First-principles data

compound & symmetry & case & theory & remark & result & experimental value \\
\hline
K$_{2}$AgSbS$_{4}$ & Fddd & - & DFT-PBE & - & heat of formation -0.60 eV per atom & - \\
α-copper indium diselenide & - & +1.5% (001) biaxial strain, out-of-plane dimension fixed & DFT-PBEsol & - & lowest zone-center optical phonon frequency (negative if imaginary) 59.29 1/cm & - \\
CrNbCSi & R3m & biaxially strained by +2% in the (0001) plane & DFT-PBEsol & - & total magnetic moment per atom 0.14 μB/atom & - \\
Ga$_{2}$AlAs$_{3}$ & Cm & Cm-type order, 44% pairs of dissimilar atoms & SevenNet-0 (machine-learned potential) & - & volume 23.7 Å³ per atom & - \\
LiAg & P3m1 & +2% [11$\bar{2}$0] uniaxial strain & DFT-PBE & - & mean density of states in a window of roughly ±0.2 eV centred on E$_{F}$ 0.341 states/eV per atom; avg. Fermi velocity v$_{F}$ 9.509 10⁵ m/s & - \\
Ba$_{2}$TiSnO$_{6}$ & Amm2 & +2.4% [001] uniaxial strain & GLLB-SC & doubtful & harmonic mean of the directional hole effective masses 1.352 m₀ & - \\
half-Heusler CoMnSb & - & - & DFT-PBEsol & - & mass per unit volume 8.327 g/cm^3; average nearest-neighbour interatomic distance 2.480 Å; a-axis length 5.728 Å; average Co-site bond length (8 nearest neighbors) 2.480 Å & a = 5.9 Å (cubic fluorite-like) \\
Li2MnTa3O8 & R3m & +1% uniaxial strain along [0001] & SevenNet-l3i5 (machine-learned potential) & - & strain energy per atom 0.326 meV/atom; stress along the uniaxial loading direction (positive for tension) 0.884 GPa & - \\